Calculated properties

B2 PdHf
functional: r2SCAN meta-GGA
bulk elastic modulus: 163 GPa

Co3Ti2Si (#194)
functional: r2SCAN meta-GGA
bulk elastic modulus: 214 GPa